Simulation summary

| Compound | Space group | Functional | Result |
|---|---|---|---|
| Ba8RhPt2Sn | Cmmm | DFT-r2SCAN | Ba 5p electron count per atom (filled states) 6.0; occupied Ba 5p band centre relative to E_F -14.15 eV; Rh 4d electron count per atom (filled states) 9.1; occupied Rh 4d band centre relative to E_F -1.68 eV; Pt 5d electron count per atom (filled states) 9.6; occupied Pt 5d band centre relative to E_F -2.84 eV |
| BaSrPt8B2 | P6/mmm | DFT-r2SCAN | Ba 5p electron count per atom (filled states) 5.9; occupied Ba 5p band centre relative to E_F -12.94 eV; Pt 5d electron count per atom (filled states) 9.0; occupied Pt 5d band centre relative to E_F -3.14 eV; B 2p electron count per atom (filled states) 2.6; occupied B 2p band centre relative to E_F -5.04 eV |
| LaFeSi2 | R-3m | DFT-r2SCAN | La 5d electron count per atom (filled states) 2.4; occupied La 5d band centre relative to E_F -2.17 eV; La 4f electron count per atom (filled states) 0.2; occupied La 4f band centre relative to E_F -1.77 eV; Fe 3d electron count per atom (filled states) 6.9; occupied Fe 3d band centre relative to E_F -2.26 eV |
| Ca2GaSbSe5 | Cmc21 | r2SCAN+rVV10 | Se 4p electron count per atom (filled states) 4.8; Se 4p-band center vs. VBM (occupied states) -2.74 eV |
| LaYZnAl | F-43m | DFT-r2SCAN | La 5d electron count per atom (filled states) 2.7; occupied La 5d band centre relative to E_F -1.79 eV; La 4f electron count per atom (filled states) 0.2; occupied La 4f band centre relative to E_F -0.86 eV; Y 4d electron count per atom (filled states) 2.1; occupied Y 4d band centre relative to E_F -1.67 eV |
| Pd5AuIn2 | Pbam | DFT-r2SCAN | In 5p electron count per atom (filled states) 1.9; occupied In 5p band centre relative to E_F -3.77 eV |
| C3H3Br2Cu2N3 | P63mc | r2SCAN+rVV10 | H 1s electron count per atom (filled states) 0.6; H 1s-band center vs. VBM (occupied states) -8.07 eV; Br 4p electron count per atom (filled states) 5.6; Br 4p-band center vs. VBM (occupied states) -3.45 eV |
| LiNbCoGa | F-43m | DFT-r2SCAN | Ga 4p electron count per atom (filled states) 2.7; Ga 4p-band center vs. VBM (occupied states) -2.67 eV |
| Ce2(CN2)NCl | Cmmm | DFT-r2SCAN | Ce 5d electron count per atom (filled states) 1.4; Ce 5d-band center vs. VBM (occupied states) -4.44 eV; Ce 4f electron count per atom (filled states) 1.2; Ce 4f-band center vs. VBM (occupied states) -0.63 eV; C 2p electron count per atom (filled states) 1.9; C 2p-band center vs. VBM (occupied states) -7.59 eV |
| Cs2NpBr6 | Fm-3m | r2SCAN+U | Cs 5p electron count per atom (filled states) 6.0; Cs 5p-band center vs. VBM (occupied states) -6.64 eV; Np 6d electron count per atom (filled states) 2.3; Np 5f electron count per atom (filled states) 3.8; Np 5f-band center vs. VBM (occupied states) -0.76 eV; Br 4p electron count per atom (filled states) 5.4 |
| In3SnBi | C2/m | r2SCAN+rVV10 | Sn 5p electron count per atom (filled states) 2.4; occupied Sn 5p band centre relative to E_F -2.93 eV; Bi 6s electron count per atom (filled states) 1.8; occupied Bi 6s band centre relative to E_F -10.76 eV; Bi 6p electron count per atom (filled states) 3.1; occupied Bi 6p band centre relative to E_F -2.75 eV |
| CaCrF5 | C2/c | r2SCAN+U | Cr 3d electron count per atom (filled states) 3.8; Cr 3d-band center vs. VBM (occupied states) -2.19 eV; F 2p electron count per atom (filled states) 5.7; F 2p-band center vs. VBM (occupied states) -3.63 eV |
| Zr5Si3N | P63/mcm | DFT-r2SCAN | Zr 4d electron count per atom (filled states) 3.0; occupied Zr 4d band centre relative to E_F -2.31 eV; Si 3p electron count per atom (filled states) 3.0; occupied Si 3p band centre relative to E_F -2.70 eV; N 2p electron count per atom (filled states) 4.1; occupied N 2p band centre relative to E_F -4.41 eV |
| CsB5O8 | Pnma | DFT-r2SCAN | Cs 5p electron count per atom (filled states) 5.9; Cs 5p-band center vs. VBM (occupied states) -5.77 eV; B 2p electron count per atom (filled states) 1.1; B 2p-band center vs. VBM (occupied states) -5.17 eV; O 2p electron count per atom (filled states) 4.9; O 2p-band center vs. VBM (occupied states) -3.08 eV |
| LaRhAuSi2 | I-4m2 | DFT-r2SCAN | Au 5d electron count per atom (filled states) 9.5; occupied Au 5d band centre relative to E_F -5.78 eV; Si 3p electron count per atom (filled states) 2.9; occupied Si 3p band centre relative to E_F -3.70 eV |
| Na2Pd(NO2)4 | Pna21 | DFT-r2SCAN | Pd 4d electron count per atom (filled states) 8.8; Pd 4d-band center vs. VBM (occupied states) -2.13 eV; N 2p electron count per atom (filled states) 2.5; N 2p-band center vs. VBM (occupied states) -7.66 eV; O 2p electron count per atom (filled states) 4.5; O 2p-band center vs. VBM (occupied states) -4.17 eV |
| SrPdBi2 | Cmcm | r2SCAN+rVV10 | Pd 4d electron count per atom (filled states) 9.4; occupied Pd 4d band centre relative to E_F -3.23 eV; Bi 6s electron count per atom (filled states) 1.8; occupied Bi 6s band centre relative to E_F -11.22 eV; Bi 6p electron count per atom (filled states) 3.7; occupied Bi 6p band centre relative to E_F -2.90 eV |
| Rb2WI2Br4 | I4/mmm | r2SCAN+U+rVV10 | Br 4p electron count per atom (filled states) 5.4; Br 4p-band center vs. VBM (occupied states) -2.06 eV |
| MgPd2Sn | Fm-3m | DFT-r2SCAN | Pd 4d electron count per atom (filled states) 9.5; occupied Pd 4d band centre relative to E_F -3.41 eV; Sn 5s electron count per atom (filled states) 1.4; occupied Sn 5s band centre relative to E_F -8.31 eV; Sn 5p electron count per atom (filled states) 3.2; occupied Sn 5p band centre relative to E_F -3.70 eV |
| Cu8TeS4 | Cm | DFT-r2SCAN | Cu 3d electron count per atom (filled states) 9.7; occupied Cu 3d band centre relative to E_F -2.54 eV; Te 5s electron count per atom (filled states) 1.9; occupied Te 5s band centre relative to E_F -11.72 eV; Te 5p electron count per atom (filled states) 4.5; occupied Te 5p band centre relative to E_F -3.41 eV |
| La3As2Se | P-3m1 | r2SCAN+rVV10 | La 5d electron count per atom (filled states) 2.0; La 4f electron count per atom (filled states) 0.2; occupied La 4f band centre relative to E_F -2.28 eV; As 4s electron count per atom (filled states) 1.5; occupied As 4s band centre relative to E_F -10.42 eV; As 4p electron count per atom (filled states) 3.8 |
| NaSr3TaS6 | R-3c | DFT-r2SCAN | Ta 5d electron count per atom (filled states) 3.5; S 3p electron count per atom (filled states) 5.1; S 3p-band center vs. VBM (occupied states) -1.82 eV |
| Au3Ge2Bi2 | C2/m | r2SCAN+rVV10 | Bi 6s electron count per atom (filled states) 1.9; occupied Bi 6s band centre relative to E_F -11.12 eV; Bi 6p electron count per atom (filled states) 3.1; occupied Bi 6p band centre relative to E_F -3.10 eV |
| BaScPt2Al | I-4m2 | DFT-r2SCAN | Ba 5p electron count per atom (filled states) 5.9; occupied Ba 5p band centre relative to E_F -13.47 eV; Sc 3d electron count per atom (filled states) 1.8; occupied Sc 3d band centre relative to E_F -2.90 eV; Pt 5d electron count per atom (filled states) 9.1; occupied Pt 5d band centre relative to E_F -3.69 eV |